Simulation summary

With DFT-r2SCAN, we obtain for scandium trialuminide (#221) (L12 structure, in tension along [221], other stresses relaxed) a length of the most stretched Al–Sc bond at 12.5% tensile strain of 3.248 Å, a length of the most stretched Al–Sc bond at 15% tensile strain of 3.330 Å, a length of the most stretched Al–Sc bond at 17.5% tensile strain of 3.409 Å, a length of the most stretched Al–Sc bond at 20% tensile strain of 3.494 Å and a length of the most stretched Al–Sc bond at 22.5% tensile strain of 3.640 Å.